First-principles data

According to r²SCAN+rVV10, the etch step CH3F(g) → CH3 (on 1 Ir) + F (on 1 Ir) (CH3F breaking its C-F bond) on bare Ir(111) surface (1.02 nm² cell) (remark: not checked against measurements) has an adsorption energy E_ads prior to reaction, with negative values for exothermic adsorption of -0.34 eV and a reaction energy referenced to the separated reactants of -0.77 eV.

According to LAK on r²SCAN geometries, an O atom (neighbours Ga at 1.87 Å (which has 4 O), In at 2.15 Å (5 O), In at 2.19 Å (5 O); 2.86 Å from the defect) at an O vacancy (charge 0; the missing O was bonded to 3 In; nearest metals In at 1.8 Å, In at 2.3 Å, In at 2.3 Å, Ga at 3.6 Å and Zn at 3.6 Å) in amorphous InGaZnO4 with a low mass density of 5.53 g cm⁻³ (remark: such values missed their lab check; a learned potential made the glass; the sign means little, as η is near 1) has a NQCC C_Q for ¹⁷O of -3.88 MHz and an EFG tensor asymmetry of 0.86.

At the DD-RSH-CAM level, a substitutional palladium impurity at the copper site in cuprite (Cu2O) (remark: this charge state isn't settled) shows a Pd–O nearest-neighbour bond length for charge 0 of 2.02 Å, a Pd displacement from the ideal lattice site, charge state 0 of 0.00 Å, a Pd–O nearest-neighbour bond length for charge -1 of 2.04 Å and a Pd displacement from the ideal lattice site, charge state -1 of 0.01 Å.

At the r²SCAN-D4//ωB97X-D3(BJ) level, the gas-phase dissociative electron attachment e⁻ + IrCp(CO)(SMe2) → IrCp(CO)⁻ + Me2S (remark: not checked against measurements) shows an Eth (thermochemical, 0 K) of 0.54 eV.

At the RPBE ΔSCF on r²SCAN+rVV10 geometries level, a Cl atom (in Cl3MoO; bonded to Mo, and to 2 Ru of the surface; one of 2 alike) of the adsorbed product of the step MoOCl4 → MoOCl3* + Cl* on bare Ru(0001) (coverage 0.99 per nm²) (remark: its lab check passed, but had no case like this; the product may have lower forms) shows a Cl 2p3/2 BE (vs. EF, one-point calibration to experiment) of 198.71 eV.

At the DFT (r2SCAN) level, Y-doped m-HfO2 (P21/c), 6.25 cat% Y, with 1.56% compensating O vacancies (clamped to the polar phase's (111) plane at +2% biaxial strain, in its own lowest orientation, one quasi-random Hf30Y2O63 cell) (remark: not checked against measurements) shows an average clamped static dielectric constant of 18.5, a clamped out-of-plane static dielectric constant, long axis tilted ~55° and 2-fold axis ~55° from the film normal, the normal lying within the obtuse angle of 19.1, an average high-frequency dielectric constant ε∞ of 4.62, a lowest principal low-frequency permittivity at constant strain, electronic plus ionic of 15.6, an intermediate principal static dielectric constant at constant strain of 19.4 and a largest principal low-frequency dielectric constant, clamped (fixed strain) of 20.6.

At the transition-state theory on r²SCAN+rVV10 level, the reaction Ru(tmm)(CO)3 → Ru(tmm)(CO)2* + CO (Ru(tmm)(CO)3 = tricarbonyl(trimethylenemethane)ruthenium) at a full inhibitor layer of HCOOH (bound by HCOOH + OH* → CHO2* + H2O; 4.1 per nm²) on amorphous SiO2 with 4.1 OH per nm² (1.45 nm² cell, gas at 10 Pa) (remark: not checked against measurements; one patch of a glass that a learned potential made; the separated products may be too high; the slab has a lower form; with estimated vibrations) shows an EA (Arrhenius) for volatile product desorption at 250 °C of 0.24 eV, a log10 of the pre-exponential factor for product desorption in s⁻¹ at 250 °C of 15.1 and a 250 °C desorption rate constant of the gaseous product, as log10(k/s⁻¹) of 12.8.

According to DLPNO-CCSD(T)/CBS//B3LYP-D4 plus ωB97M-V/SMD solvation, HF-induced Si–Si bond scission in the silicon model cluster Si(SiH3)(OH)2–SiH3 in the aqueous phase (3 further explicit waters, etchant at 1 mol/L, associative path) (remark: this method missed its lab check) has an effective activation Gibbs energy at 25 °C (maximum rise above the lowest preceding minimum, reactants included) of 82.8 kJ/mol and a common logarithm of the transition-state theory (TST) rate per bond per second in 1 molar etchant at 25 °C of -1.7.

According to B2GP-PLYP-D3(BJ)//ωB97X-D3(BJ), the gas-phase dissociation Sn(OEt) → Sn + OEt (remark: not checked against measurements; an atom's spin-orbit lowering may be too small; a structure keeps a stray imaginary mode) has a BDE at 0 K of 3.21 eV.

At the BEEF-vdW on rev-vdW-DF2 geometries level, an ordered monolayer of the thiol C12H26S (R-SH → RS* + H*, R = dodecyl, H* on a surface anion) on Al2O3(0001) (α phase, clean surface) (5.11 molecules per nm², 1 per cell) (remark: not checked against measurements) shows a ΔE_rxn per molecule (vs uncoated surface + gas, negative if favourable) of -1.78 eV.

According to r²SCAN-D4//ωB97X-D3(BJ), the gas-phase dissociation GeMe2(iPr) → GeMe2 + iPr (remark: not checked against measurements; a structure keeps a stray imaginary mode) has a BDE at 0 K of 1.72 eV.

According to B2GP-PLYP-D3(BJ)//ωB97X-D3(BJ), the gas-phase dissociative ionization e⁻ + GaCpCl2 → GaCpCl + Cl⁺ + 2 e⁻ (remark: not checked against measurements) has an Eth (thermochemical, 0 K) of 17.04 eV.

According to DFT-PBEsol, the polar Pca2₁ phase of ZrO2 with 3.12 cat.% Ca and compensating vacancies on 1.56% of O sites ((111) film at -2% biaxial strain, one quasi-random Zr31CaO63 cell, uniform polarization reversal with oxygen crossing the cation planes, through Pbcm) (remark: not checked against measurements) has a ferroelectric switching energy barrier of 123.8 meV per formula unit, a relative energy of the reversed state (initial state = 0, dopants not redistributed) of 0.4 meV per formula unit and a spontaneous polarization Ps (half the switched charge along c) of 63.9 μC/cm2.

At the harmonic transition-state theory on RPBE//rev-vdW-DF2 level, the reaction SiF3CH3* → CH3* + SiF3* on Si-terminated TaSi2(10-12) shows a log10 of the forward rate constant in s⁻¹ at 200 °C of -11.4, a log10 of the forward rate constant in s⁻¹ at 300 °C of -7.5, a log10 of the forward rate constant in s⁻¹ at 400 °C of -4.7, a lg(k_rev/s⁻¹) at 300 °C, site-normalised, unit coverages of -5.3 and a log10 of the fraction of gas-phase collisions with the surface that lead to reaction at 300 °C of -24.0.

According to RPBE//r²SCAN+rVV10, the reaction Hf(NMe2)3* + Cl* + HNMe2(g) → Hf(NMe2)4* + HCl(g) at a top Hf atom (originally bonded to 4 O and 3 Cl) on Cl-terminated m-HfO2(-111) (9.2 Cl nm⁻²) (1.31 nm² cell) (remark: not checked against measurements; a state may be metastable; includes the strain of a crowded layer; may include a rearrangement of the surface) has a ΔE_uptake of the ligand of 1.81 eV.

At the rev-vdW-DF2 level, TiF2(ads) on Si-terminated TiSi2(111), C54 phase (remark: this method missed its lab check) shows an energy of formation from Ti(s), HF(g) and H2(g) of -3.53 eV.

At the HSE06 ΔSCF level, an In atom (bonded to 1 H at 1.70 Å, 1 O at 2.13 Å and 2 As at 2.60 to 2.61 Å; 0.8 Å into the InAs from the interface) in a stack of Al2O3 on In-terminated InAs(001) (remark: atoms' shifts narrowly missed their lab check; one small model of the interface) shows an In 3d chemical shift from the average binding energy in the bulk-like region of the InAs of -0.34 eV.

At the transition-state theory on HSE06-D3(BJ)//r²SCAN+rVV10 level, the reaction PH3 → PH2* + H* on bare (100)-oriented Ge surface reconstructed into a p(2×2) pattern of tilted dimers (1.28 nm² cell, gas at 10 Pa) (remark: r2SCAN+rVV10 missed its lab check on sticking probabilities; a lower path may exist) shows an Arrhenius Ea of the reaction from the adsorbed state at 250 °C of 0.62 eV, a log10 k_fwd (k_fwd in s⁻¹, adsorbed reactant) at 250 °C of 6.2, a log10 kr (reverse reaction, kr in s⁻¹) at 250 °C of 3.3 and a log10 of the forward rate per site in s⁻¹ at 250 °C, ignoring the reverse reaction of 4.5.

According to r²SCAN-D4/SMD//B3LYP-D4 with 12 explicit outer waters, the aqueous-phase ligand substitution [Pb(H2O)6]²⁺ + C6H4N3⁻ → [Pb(C6H4N3)(H2O)4]⁺ + 2 H2O (ligand, in any protonation state: benzotriazole) (remark: the same calculation in ωB97M-V/SMD missed its lab check; the method's mean absolute error on like measurements is 1.9 log units; a structure keeps a stray imaginary mode) has a base-10 logarithm of the binding constant K at 25 °C of 3.0.

According to hybrid DFT (HSE06), wurtzite-structure Ga0.75Sc0.25N with 2.08% of its cation sites occupied by Lu (stress-free, one quasi-random Ga35Sc12LuN48 cell, single domain) (remark: not checked against measurements) has a piezoelectric tensor component e33 of 1.51 C/m2, a piezoelectric tensor component e31 of -0.50 C/m2, a piezoelectric tensor component e15 of -0.26 C/m2 and an e31,f piezoelectric coefficient of a substrate-clamped film of -1.17 C/m2.

According to r²SCAN+rVV10, one Ne atom in Si2N2O (amorphous) (at one cell's lowest site, centred 2.56 Å from the nearest atom of the undisturbed glass, closest contact Ne to O 2.62 Å, at rest) (remark: a learned potential made the glass) has a Bader atomic charge Q(Ne) of -0.03 e, a max. glass-atom displacement of 0.06 Å and a distortion energy of the glass matrix of 0.01 eV.

According to rev-vdW-DF2, AlBrI(a) → AlBr(a) + I(a) on the Al-terminated (110) face of Al3Ta (remark: this method missed its lab check) has an Ea from the adsorbed reactant of 0.59 eV.

At the rev-vdW-DF2 level, the band of the in-plane vibration of H bonded to three Mo (mixed with the up-and-down vibration of H bonded to three Mo; the higher in wavenumber of 2 such; one mode per cell) at the reacting site before the step F* + H* → HF (earlier: HF dissociates at a bond to H) on bare Mo(110) surface (1.1 nm² cell) (remark: not checked against measurements) shows an IR intensity per cell with the field normal to the surface of 0.8 km/mol.

At the HSE06-D3(BJ)//r²SCAN+rVV10 level, the reaction C2H4(g) → C2H4* (addition to dangling bonds; one C atom bonds to each site) at two neighbouring atoms of a step's edge (bare Si and bare Si) on 4H-polytype SiC, (000-1) surface with bilayer steps, remaining dangling bonds terminated by H (2.62 nm² cell) (remark: not checked against measurements; a structure isn't fully relaxed; its electronic state is in doubt) shows an energy of reaction, from isolated reactants to product of -3.77 eV.